compound, space group, system, functional, result, experiment
Ti5Ga3O, P63/mcm, -, r2SCAN, calculated density 5.94 g/cm3; energy relative to the most stable decomposition products -16 meV atom⁻¹; cohesion energy 4.93 eV/atom; total DOS at the Fermi energy 0.52 per eV per atom, -
V2NH, R-3m, -, r2SCAN, calculated density 6.06 g/cm3; energy relative to the most stable decomposition products -3 meV atom⁻¹; cohesion energy 4.97 eV/atom; total DOS at the Fermi energy 0.42 per eV per atom, -
SrYRh4, F-43m, -, r2SCAN, calculated density 8.95 g/cm3; energy relative to the most stable decomposition products 12 meV atom⁻¹; cohesion energy 5.13 eV/atom; total DOS at the Fermi energy 0.69 per eV per atom, -
Al2Ti7O15, C2/m, -, r2SCAN, calculated density 4.17 g/cm3; energy relative to the most stable decomposition products 5 meV atom⁻¹; cohesion energy 6.70 eV/atom; total DOS at the Fermi energy 0.28 per eV per atom, -
Ti4GeC2, Cmcm, -, r2SCAN, calculated density 5.30 g/cm3; energy relative to the most stable decomposition products 32 meV atom⁻¹; cohesion energy 6.29 eV/atom; total DOS at the Fermi energy 0.44 per eV per atom, -
Hg3BeSe4, I-42m, -, r2SCAN+rVV10, calculated density 7.59 g/cm3; energy relative to the most stable decomposition products 38 meV atom⁻¹; cohesion energy 2.50 eV/atom, -
barium dititanate (BaTi2O5), Pnma, -, r2SCAN, calculated density 4.72 g/cm3; energy relative to the most stable decomposition products 1 meV atom⁻¹; cohesion energy 6.60 eV/atom, "BaTi2O5 (monoclinic, C2): density = 5.2 g/cm³ (single crystal)"
Bi2Te3-type indium(III) telluride, R-3m, -, rev-vdW-DF2, calculated density 6.61 g/cm3; energy relative to the most stable decomposition products 24 meV atom⁻¹; total DOS at the Fermi energy 0.25 per eV per atom, "In2Te3 (sphalerite, F-43m): density = 5.8 g/cm³ (high-temperature form)"
Y2Ir12Si7, P-3, -, r2SCAN, calculated density 14.16 g/cm3; energy relative to the most stable decomposition products -20 meV atom⁻¹; cohesion energy 6.93 eV/atom; total DOS at the Fermi energy 0.23 per eV per atom, -
potassium manganese phosphate (KMnPO4), P-1, -, r2SCAN+U, calculated density 2.99 g/cm3; energy relative to the most stable decomposition products -29 meV atom⁻¹, "KMnPO4 (phase not stated): density = 3.2 g/cm³ (single crystal, 293 K)"
Zr2Si, I4/mcm, -, r2SCAN, calculated density 6.01 g/cm3; energy relative to the most stable decomposition products -46 meV atom⁻¹; cohesion energy 6.18 eV/atom; total DOS at the Fermi energy 0.44 per eV per atom, "density = 5.99 g/cm³ (tetragonal, theoretical density)"
BaRuB, P4/nmm, -, vdW-DF3-opt2, calculated density 5.42 g/cm3; energy relative to the most stable decomposition products 7 meV atom⁻¹; total DOS at the Fermi energy 0.78 per eV per atom, -
FeCo4, I4/m, -, r2SCAN, calculated density 8.80 g/cm3; energy relative to the most stable decomposition products 84 meV atom⁻¹; cohesion energy 4.72 eV/atom; total DOS at the Fermi energy 0.68 per eV per atom, -
MnCuGa, Imma, -, r2SCAN, calculated density 7.53 g/cm3; energy relative to the most stable decomposition products 28 meV atom⁻¹; cohesion energy 3.48 eV/atom; total DOS at the Fermi energy 0.28 per eV per atom, -
Co2FeSi, Fm-3m, -, r2SCAN, calculated density 7.63 g/cm3; energy relative to the most stable decomposition products -43 meV atom⁻¹; cohesion energy 5.11 eV/atom; total DOS at the Fermi energy 0.17 per eV per atom, -
Cs2Li3GaO4, Ibam, -, r2SCAN, calculated density 4.70 g/cm3; energy relative to the most stable decomposition products -26 meV atom⁻¹; cohesion energy 3.95 eV/atom, -
Dy7AlS5, Cmcm, -, r2SCAN, calculated density 7.49 g/cm3; energy relative to the most stable decomposition products 1 meV atom⁻¹; total DOS at the Fermi energy 0.52 per eV per atom, -
CuAl3P2Se2, P-4m2, -, r2SCAN, calculated density 3.59 g/cm3; energy relative to the most stable decomposition products 6 meV atom⁻¹; cohesion energy 4.06 eV/atom, -
SbTeBr, Pnma, -, r2SCAN+rVV10, calculated density 5.56 g/cm3; energy relative to the most stable decomposition products 10 meV atom⁻¹; cohesion energy 2.64 eV/atom, -
Li2ZnSiTe4, I-4, -, r2SCAN+rVV10, calculated density 4.45 g/cm3; energy relative to the most stable decomposition products 3 meV atom⁻¹; cohesion energy 3.08 eV/atom, -
Zr2Se3, C2/m, -, r2SCAN, calculated density 5.99 g/cm3; energy relative to the most stable decomposition products 12 meV atom⁻¹; cohesion energy 5.37 eV/atom; total DOS at the Fermi energy 0.50 per eV per atom, -
MAX-phase Mo2GaC, -, -, PBEsol, calculated density 8.73 g/cm3; energy relative to the most stable decomposition products 17 meV atom⁻¹; total DOS at the Fermi energy 0.56 per eV per atom, density = 8.79 g/cm³ (theoretical density from lattice parameters)
CaCo3Si2, Imma, -, r2SCAN, calculated density 5.57 g/cm3; energy relative to the most stable decomposition products 52 meV atom⁻¹; cohesion energy 4.67 eV/atom; total DOS at the Fermi energy 0.42 per eV per atom, -
LuNiSn2, Cmcm, spin polarisation off, r2SCAN, calculated density 9.19 g/cm3; cohesion energy 4.27 eV/atom; total DOS at the Fermi energy 0.335 per eV per atom, -
anti-Ruddlesden-Popper Ba4Sb2O, I4/mmm, -, r2SCAN+rVV10, calculated density 5.35 g/cm3; energy relative to the most stable decomposition products -62 meV atom⁻¹; cohesion energy 4.29 eV/atom, -
Cu2CoGeSe4, I-4, -, r2SCAN, calculated density 5.60 g/cm3; energy relative to the most stable decomposition products 0 meV atom⁻¹; cohesion energy 3.64 eV/atom, Cu2CoGeSe4 (orthorhombic): density = 5.58 g/cm³ (X-ray density)
KBaP, P-62m, -, r2SCAN, calculated density 3.49 g/cm3; energy relative to the most stable decomposition products 62 meV atom⁻¹; cohesion energy 2.92 eV/atom, -
chalcopyrite magnesium silicon arsenide, -, spin polarisation off, r2SCAN+rVV10, calculated density 3.63 g/cm3; cohesion energy 3.60 eV/atom, -
ordered Mg0.5Hg0.5Te, P-4m2, -, r2SCAN+rVV10, calculated density 5.86 g/cm3; energy relative to the most stable decomposition products 15 meV atom⁻¹; cohesion energy 2.47 eV/atom, -
Fe2BeSi, I4/mmm, -, r2SCAN, calculated density 6.24 g/cm3; energy relative to the most stable decomposition products 72 meV atom⁻¹; cohesion energy 4.62 eV/atom; total DOS at the Fermi energy 0.55 per eV per atom, -
TbTi2N, Cmmm, -, r2SCAN, calculated density 6.72 g/cm3; energy relative to the most stable decomposition products 167 meV atom⁻¹; total DOS at the Fermi energy 0.82 per eV per atom, -
Ba5Ti4MoO15, Cmmm, -, r2SCAN+U, calculated density 6.24 g/cm3; energy relative to the most stable decomposition products 5 meV atom⁻¹; total DOS at the Fermi energy 0.03 per eV per atom, -